First-principles data

Task: estimate the r2SCAN+rVV10 result for Pnma SrZnO2(100) on Cm AlGa3N4(010) [wurtzite (11-20)].
Answer: work per unit area to separate the interface into two free surfaces 1.27 J/m2, shortest film–substrate distance 1.77 Å and potential step due to the interface dipole -2.07 eV

Q: What does r2SCAN+rVV10 give for tetragonal AgInS2(110) on top of tetragonal CdSiAs2(110), coincidence cell 3?
A: The reversible work per unit area to separate the interface into two free surfaces is 0.73 J/m2, the shortest cross-interface distance d_min is 2.13 Å and the interface dipole barrier is 0.21 eV.

Q: What does r2SCAN+rVV10 give for tetragonal Ca2ZnN2(001) on top of cubic ZnS(100)?
A: The work per unit area to separate the interface into two free surfaces is 1.23 J/m2, the shortest film–substrate distance is 1.93 Å and the potential step due to the interface dipole is -2.71 eV.

Task: estimate the r2SCAN+rVV10 result for tetragonal ZnCN2(110) on top of hexagonal GaN(10-10).
Answer: work per unit area to separate the interface into two free surfaces 1.29 J/m2, shortest film–substrate distance 1.99 Å and potential step due to the interface dipole 0.18 eV

Task: estimate the r2SCAN+rVV10 result for tetragonal HgCdTe2(001) [zincblende (100)] on top of tetragonal SrHBr(001).
Answer: work per unit area to separate the interface into two free surfaces 0.17 J/m2, shortest film–substrate distance 3.41 Å and potential step due to the interface dipole 0.04 eV

Q: What does r2SCAN+rVV10 give for tetragonal Ba2HfS4(110) on top of orthorhombic MgB7(011)?
A: The work per unit area to separate the interface into two free surfaces is 1.39 J/m2, the shortest film–substrate distance is 1.94 Å and the potential step due to the interface dipole is -0.94 eV.

Q: What does r2SCAN+rVV10 give for D03 LaMg3(100) on top of cubic RuSi(100) (remark: this method failed a lab check: work of separation)?
A: The work per unit area to separate the interface into two free surfaces is 2.74 J/m2.

Task: estimate the r2SCAN+rVV10 result for a film of Cu(111) on Pb-terminated PbTiO3(100) (remark: this method failed a lab check: a work of adhesion's change between two substrates).
Answer: reversible work per unit area to separate the interface into two free surfaces 0.82 J/m2, work of adhesion (capped at twice the metal surface energy) 0.82 J/m2 and wetting angle 124 degrees

Q: What does r2SCAN+rVV10 give for orthorhombic Ba5Sb4(100) on top of defect chalcopyrite ZnIn2Te4(100)?
A: The work per unit area to separate the interface into two free surfaces is 0.84 J/m2, the shortest film–substrate distance is 2.63 Å and the potential step due to the interface dipole is -0.58 eV.

Q: What does r2SCAN+rVV10 give for orthorhombic GeS(001) on top of cubic K2O(110)?
A: The work per unit area to separate the interface into two free surfaces is 1.05 J/m2, the shortest film–substrate distance is 1.73 Å and the potential step due to the interface dipole is 2.14 eV.

Task: estimate the r2SCAN+rVV10 result for a film of Ti(0001) on CaO(110) (remark: this method failed a lab check: a work of adhesion's change between two substrates).
Answer: reversible work per unit area to separate the interface into two free surfaces 2.73 J/m2, work of adhesion (capped at twice the metal surface energy) 2.73 J/m2 and wetting angle 82 degrees

Q: What does r2SCAN+rVV10 give for α-V3S(110) on top of monoclinic TaAs2(10-1)?
A: The work per unit area to separate the interface into two free surfaces is 2.41 J/m2, the shortest film–substrate distance is 2.42 Å and the contact potential difference (CPD) is -1.20 eV.

Q: What does r2SCAN+rVV10 give for hexagonal HfB2(0001) on top of trigonal BaMg2Bi2(0001) (remark: this method failed a lab check: work of separation)?
A: The work per unit area to separate the interface into two free surfaces is 1.97 J/m2.

Q: What does r2SCAN+rVV10 give for PbFCl-type BaHCl(001) on top of orthorhombic antiperovskite Sr3SiO(010)?
A: The work per unit area to separate the interface into two free surfaces is 0.53 J/m2, the shortest film–substrate distance is 2.48 Å and the potential step due to the interface dipole is -0.31 eV.

Q: What does r2SCAN+rVV10 give for a film of Pb(111) on PbWO4(001) (remark: this method failed a lab check: a work of adhesion's change between two substrates)?
A: The reversible work per unit area to separate the interface into two free surfaces is 0.38 J/m2, the work of adhesion (capped at twice the metal surface energy) is 0.38 J/m2 and the wetting angle is 101 degrees.

Task: estimate the r2SCAN+rVV10 result for tetragonal InGaAs2(112) [zincblende (110)] on top of cubic CuBr(110).
Answer: reversible work per unit area to separate the interface into two free surfaces 0.84 J/m2, shortest cross-interface distance d_min 2.28 Å and interface dipole barrier -0.25 eV